First-principles data

ordered Hf0.5Ti0.5WSi in Amm2, no. 38 was studied in PBEsol+DMFT, where its largest lasting magnetic moment of any d shell in the paramagnetic regime equals 0.121 μ_B, its maximum instantaneous local moment of a d shell equals 1.598 μ_B and its quasiparticle mass enhancement 1/Z equals 1.050.

Within PBEsol+DMFT, CrS in P63/mmc, no. 194 (lattice fixed to that of CrSe) is found to have a largest lasting magnetic moment of any d shell in the paramagnetic regime of 3.902 μ_B and a maximum instantaneous local moment of a d shell of 4.042 μ_B.

Within PBEsol+DMFT, IrMn in P4/mmm, no. 123 ([110], [001] shear strain component = +2.4%) is found to have a largest lasting magnetic moment of any d shell in the paramagnetic regime of 1.758 μ_B, a maximum instantaneous local moment of a d shell of 2.625 μ_B and a quasiparticle mass enhancement 1/Z of 3.411.

Fe7Ga in I4/mmm, no. 139 (lattice fixed to that of Fe7Sn) was studied in PBEsol+DMFT, where its largest lasting magnetic moment of any d shell in the paramagnetic regime equals 2.407 μ_B and its maximum instantaneous local moment of a d shell equals 2.672 μ_B.

VSCl in C2/m, no. 12 was studied in PBEsol+DMFT, where its largest lasting magnetic moment of any d shell in the paramagnetic regime equals 0.756 μ_B, its maximum instantaneous local moment of a d shell equals 1.920 μ_B and its quasiparticle mass enhancement 1/Z equals 1.958.

Within PBEsol+DMFT, HfPdMn in I4mm, no. 107 is found to have a largest lasting magnetic moment of any d shell in the paramagnetic regime of 3.140 μ_B and a maximum instantaneous local moment of a d shell of 3.380 μ_B.

Within PBEsol+DMFT, HfRh in P4/mmm, no. 123 is found to have a largest lasting magnetic moment of any d shell in the paramagnetic regime of 0.099 μ_B, a maximum instantaneous local moment of a d shell of 1.233 μ_B and a quasiparticle mass enhancement 1/Z of 1.075.

Within PBEsol+DMFT, FeV2TeS5 in Cm, no. 8 (lattice fixed to that of FeNb2TeS5) is found to have a largest lasting magnetic moment of any d shell in the paramagnetic regime of 2.194 μ_B and a maximum instantaneous local moment of a d shell of 2.476 μ_B.

Within PBEsol+DMFT, Tl2CuCl2Br2 in I4/mmm, no. 139 (ε_biax = +2% in the (110) plane, all other strains zero) is found to have a largest lasting magnetic moment of any d shell in the paramagnetic regime of 0.020 μ_B, a maximum instantaneous local moment of a d shell of 0.215 μ_B and a quasiparticle mass enhancement 1/Z of 1.001.

Ru3Co3Ni in I4mm, no. 107 (-4.5% equibiaxial strain in (001)) was studied in PBEsol+DMFT, where its largest lasting magnetic moment of any d shell in the paramagnetic regime equals 0.441 μ_B, its maximum instantaneous local moment of a d shell equals 1.574 μ_B and its quasiparticle mass enhancement 1/Z equals 1.578.

Nb2Co4Al3 in P-3m1, no. 164 was studied in PBEsol+DMFT, where its largest lasting magnetic moment of any d shell in the paramagnetic regime equals 0.616 μ_B, its maximum instantaneous local moment of a d shell equals 1.726 μ_B and its quasiparticle mass enhancement 1/Z equals 1.862.

Within PBEsol+DMFT, Mg2NiAl in P63/mmc, no. 194 (-0.75% [1-100] uniaxial strain) is found to have a largest lasting magnetic moment of any d shell in the paramagnetic regime of 0.018 μ_B, a maximum instantaneous local moment of a d shell of 0.900 μ_B and a quasiparticle mass enhancement 1/Z of 1.067.

Within PBEsol+DMFT, FeCo2Ni9 in P4/mmm, no. 123 is found to have a largest lasting magnetic moment of any d shell in the paramagnetic regime of 2.482 μ_B and a maximum instantaneous local moment of a d shell of 2.718 μ_B.

Within PBEsol+DMFT, ZrCo7 in P-6m2, no. 187 is found to have a largest lasting magnetic moment of any d shell in the paramagnetic regime of 0.607 μ_B, a maximum instantaneous local moment of a d shell of 1.598 μ_B and a quasiparticle mass enhancement 1/Z of 1.807.

Within PBEsol+DMFT, MoZn7 in Fm-3m, no. 225 is found to have a largest lasting magnetic moment of any d shell in the paramagnetic regime of 0.193 μ_B, a maximum instantaneous local moment of a d shell of 1.733 μ_B and a quasiparticle mass enhancement 1/Z of 1.111.

Within PBEsol+DMFT, Hf4CrC2Te in P-6m2, no. 187 (lattice fixed to that of Hf4AlC2Te) is found to have a largest lasting magnetic moment of any d shell in the paramagnetic regime of 3.874 μ_B and a maximum instantaneous local moment of a d shell of 4.056 μ_B.

TiPt2Al4 in R-3m, no. 166 was studied in PBEsol+DMFT, where its largest lasting magnetic moment of any d shell in the paramagnetic regime equals 0.604 μ_B, its maximum instantaneous local moment of a d shell equals 1.746 μ_B and its quasiparticle mass enhancement 1/Z equals 1.370.

Within PBEsol+DMFT, VTiMoS6 in P3m1, no. 156 (lattice fixed to that of WTiMoS6) is found to have a largest lasting magnetic moment of any d shell in the paramagnetic regime of 0.511 μ_B, a maximum instantaneous local moment of a d shell of 1.822 μ_B and a quasiparticle mass enhancement 1/Z of 1.483.

TiW7 in P4/mmm, no. 123 was studied in PBEsol+DMFT, where its largest lasting magnetic moment of any d shell in the paramagnetic regime equals 0.071 μ_B, its maximum instantaneous local moment of a d shell equals 1.584 μ_B and its quasiparticle mass enhancement 1/Z equals 1.018.

Within PBEsol+DMFT, Au2CoSn in P4/mmm, no. 123 is found to have a largest lasting magnetic moment of any d shell in the paramagnetic regime of 1.572 μ_B and a maximum instantaneous local moment of a d shell of 1.806 μ_B.

Ti4NbCo5 in P4/mmm, no. 123 (-0.8% equibiaxial strain in (100)) was studied in PBEsol+DMFT, where its largest lasting magnetic moment of any d shell in the paramagnetic regime equals 0.433 μ_B, its maximum instantaneous local moment of a d shell equals 1.752 μ_B and its quasiparticle mass enhancement 1/Z equals 1.495.

Within PBEsol+DMFT, W2MoVTe8 in P3m1, no. 156 (-1.5% equibiaxial strain in (0001)) is found to have a largest lasting magnetic moment of any d shell in the paramagnetic regime of 0.786 μ_B, a maximum instantaneous local moment of a d shell of 2.011 μ_B and a quasiparticle mass enhancement 1/Z of 1.742.

Within PBEsol+DMFT, VMoS2Se2 in R3m is found to have a largest lasting magnetic moment of any d shell in the paramagnetic regime of 0.533 μ_B, a maximum instantaneous local moment of a d shell of 1.845 μ_B and a quasiparticle mass enhancement 1/Z of 1.508.

Within PBEsol+DMFT, anti-CdI2-type Ti2O in P-3m1, no. 164 (under uniaxial strain of -3% in the [1-100] direction, other dimensions fixed) is found to have a largest lasting magnetic moment of any d shell in the paramagnetic regime of 0.040 μ_B, a maximum instantaneous local moment of a d shell of 1.574 μ_B and a quasiparticle mass enhancement 1/Z of 1.212.

Within PBEsol+DMFT, Co5Ag3 in Pmm2 is found to have a largest lasting magnetic moment of any d shell in the paramagnetic regime of 1.555 μ_B, a maximum instantaneous local moment of a d shell of 1.820 μ_B and a quasiparticle mass enhancement 1/Z of 4.547.

Within PBEsol+DMFT, Hf3TiBi2As2 in P3m1 is found to have a largest lasting magnetic moment of any d shell in the paramagnetic regime of 0.102 μ_B, a maximum instantaneous local moment of a d shell of 1.662 μ_B and a quasiparticle mass enhancement 1/Z of 1.083.

Ba2PrRuO6 in P4/mmm (+4.5% uniaxial strain along [100]) was studied in PBEsol+DMFT, where its largest lasting magnetic moment of any d shell in the paramagnetic regime equals 1.936 μ_B and its maximum instantaneous local moment of a d shell equals 2.325 μ_B.

CoRh3P4S4 in R3, no. 146 was studied in PBEsol+DMFT, where its largest lasting magnetic moment of any d shell in the paramagnetic regime equals 0.048 μ_B and its maximum instantaneous local moment of a d shell equals 1.309 μ_B.

Within PBEsol+DMFT, NiSeO in P213, no. 198 is found to have a largest lasting magnetic moment of any d shell in the paramagnetic regime of 0.370 μ_B, a maximum instantaneous local moment of a d shell of 1.149 μ_B and a quasiparticle mass enhancement 1/Z of 1.667.

MnCo2Cu4Pt in Fmm2, no. 42 was studied in PBEsol+DMFT, where its largest lasting magnetic moment of any d shell in the paramagnetic regime equals 3.722 μ_B and its maximum instantaneous local moment of a d shell equals 3.839 μ_B.

Within PBEsol+DMFT, Co2Ru2Ni3 in R3m is found to have a largest lasting magnetic moment of any d shell in the paramagnetic regime of 1.201 μ_B, a maximum instantaneous local moment of a d shell of 1.737 μ_B and a quasiparticle mass enhancement 1/Z of 2.381.

W3VSe8 in P-6m2 was studied in PBEsol+DMFT, where its largest lasting magnetic moment of any d shell in the paramagnetic regime equals 0.593 μ_B, its maximum instantaneous local moment of a d shell equals 1.885 μ_B and its quasiparticle mass enhancement 1/Z equals 1.525.